RuAl (CsCl prototype), Σ3 (111)[1-10] symmetric tilt grain boundary, Zn on Al site, substitutional at the most open Al site, one solute per 0.62 nm² by DFT-r2SCAN (remark: not checked against measurements) => segregation energy from a substitutional site in bulk RuAl (negative if bound) -0.70 eV
W substituting for Ru at the coincidence interface of RuAl(110) with Ta-terminated WC-type TaN(0001), one solute atom per 1.51 nm², matched at 6:10 surface cells, rotated by 24.7°, TaN strained by 1.6% and -0.5% by DFT-r2SCAN (remark: not checked against measurements; an idealized interface, with no sites tried inside the TaN) => segregation energy from a substitutional site in bulk RuAl (negative if bound) (most stable site) 0.03 eV